First-principles data

With r2SCAN+U, we obtain for monoclinic iron phosphate (space group P21/c, monoclinic) (calculated at 300 K) a median MFP of heat-carrying phonons of 30 nm, a median v_g of heat-carrying phonons of 3.0 km/s and a median relaxation time of heat-carrying phonons of 8.5 ps.
Calculations on holes in Sr2TaN3 (space group C2/c) with r2SCAN+SOC yield a Seebeck coefficient S at T = 900 K and doping concentration 1e+18 cm⁻³ of 793 uV/K, a Seebeck coefficient S at T = 900 K and doping concentration 1e+19 cm⁻³ of 595 uV/K, a Seebeck coefficient S at T = 900 K and doping concentration 1e+20 cm⁻³ of 397 uV/K and a Seebeck coefficient S at T = 900 K and doping concentration 1e+21 cm⁻³ of 201 uV/K.
Calculations on orthorhombic RbAuS (space group Cmcm, orthorhombic) with r2SCAN+rVV10 yield a √⟨u_a²⟩ of Rb at 298 K of 0.174 Å, an rms displacement u_rms of Rb along [010] at T = 298 K of 0.151 Å, a √⟨u_c²⟩ of Rb at 298 K of 0.178 Å, a √⟨u_a²⟩ of Au at 298 K of 0.159 Å, an rms displacement u_rms of Au along [010] at T = 298 K of 0.141 Å and a √⟨u_c²⟩ of Au at 298 K of 0.150 Å.
With r2SCAN+SOC, we obtain for holes in the valence band of trigonal MgZn7O8 (space group P3m1, trigonal) a Seebeck coefficient S at T = 600 K and doping concentration 1e+18 cm⁻³ of 750 uV/K, a Seebeck coefficient S at T = 600 K and doping concentration 1e+19 cm⁻³ of 551 uV/K, a Seebeck coefficient S at T = 600 K and doping concentration 1e+20 cm⁻³ of 355 uV/K and a Seebeck coefficient S at T = 600 K and doping concentration 1e+21 cm⁻³ of 176 uV/K.